Calculated properties

According to CHGNet 0.3.0 (machine-learned potential), Co<sub>3</sub>Al<sub>2</sub>Ge<sub>2</sub> in Immm, orthorhombic (-1% biaxial strain in the (100) plane) has an E(ε) − E(0) of 1.454 meV/atom and a mean in-plane stress (negative in compression) of -1.795 GPa.
At the DFT-LDA level, Sc<sub>2</sub>TiAlN in P4/mmm, tetragonal shows a cell volume per atom of 15 Å^3/atom.
According to DFT (r2SCAN), In<sub>2</sub>Te<sub>5</sub> in I4/m, tetragonal has a calculated energy band gap of 1.4 eV.
At the DFT (r2SCAN) level, CuPbAsO4 in P-1 (+0.75% biaxial strain in the (001) plane) shows a lowest zone-center optical phonon frequency (negative if imaginary) of 48.53 cm-1 and a n<sub>avg</sub> (long-wavelength limit, mean over directions) of 2.066.
At the HISS+SOC level, Y<sub>2</sub>IrNi<sub>3</sub> in R-3m, rhombohedral shows a calculated energy band gap of 0.0 eV.
At the DFT (PBEsol) level, spinel MgV<sub>2</sub>O<sub>4</sub> (remark: not the ground state) shows a lowest zone-center optical phonon frequency (negative if imaginary) of 24.78 cm-1.
At the PBEsol+SOC level, Pr<sub>2</sub>Sn<sub>2</sub>O<sub>5</sub>S<sub>2</sub> in I4/mmm, tetragonal shows a magnetic moment per atom of 0.3 μB/atom.
At the hybrid DFT (HSE06) level, ScPt<sub>2</sub>Ga in P6<sub>3</sub>/mmc, hexagonal shows an E<sub>form</sub> of -1.2 eV atom⁻¹.
At the PET-OMAD-S (machine-learned potential) level, ordered Zr<sub>0.25</sub>Ti<sub>0.75</sub>S<sub>2</sub> in P1, triclinic shows a modulus of rigidity (Hill average) of 35.98 GPa, a Hill-averaged Young's modulus of 94.17 GPa, a maximum zone-centre vibrational frequency of the computational cell of 400.2 cm-1, an energy of mixing ΔE<sub>mix</sub> (reference states: TiS<sub>2</sub> and ZrS<sub>2</sub>, both in space group P21/c) of 12.14 meV/atom, a Hill-averaged Poisson ratio of 0.309 and a longitudinal sound velocity v<sub>l</sub> (polycrystalline) of 5.856 km/s.
At the PET-MAD-S 1.6 (machine-learned potential) level, ordered In<sub>0.25</sub>Al<sub>0.75</sub>P in I4/mmm, tetragonal shows a cell volume per atom of 17 Å^3/atom.
According to hybrid DFT (HSE06), ordered Hf<sub>1.5</sub>Ti<sub>0.5</sub>Rh in P4mm, tetragonal has a density of states within about 0.2 eV of the Fermi energy of 0.406 states/eV per atom, a modulus of rigidity (Hill average) of 72.47 GPa, a Hill-averaged Young's modulus of 188.9 GPa, a c<sub>11</sub> of 264.4 GPa, a c<sub>12</sub> of 104.0 GPa and a c<sub>13</sub> of 123.6 GPa.
At the DFT (PBEsol) level, ZnLaSn in P4/nmm, tetragonal (on the lattice of MgLaSn) shows a density of states within about 0.2 eV of the Fermi energy of 0.777 states/eV per atom, a Drude plasma energy ħω_p averaged over directions of 3.294 eV, an ab-plane unscreened plasma frequency of 3.700 eV, an unscreened plasma frequency along c of 2.275 eV, a product of resistivity and electron mean free path, averaged over directions of 19.04 10⁻¹⁶ Ω m² and a ρ<sub>0λ</sub> within the basal plane of 16.15 10⁻¹⁶ Ω m².